First-principles data

With LC-ωPBE-D3(BJ)/SMD//B3LYP-D4, we obtain for Si–Si scission by aqueous N(CH3)4⁺/OH⁻ in SiF3-SiH3 (Si cluster model) (associative mechanism, 3 additional explicit waters, preformed etchant complex at 1 mol/L) (remark: this method missed its lab check; no saddle was found, so a constrained structure stands in for it) a Gibbs free energy of the first transition state (Si-O bond formation and H transfer) relative to the separated reactants at 25 °C of 35.9 kJ/mol.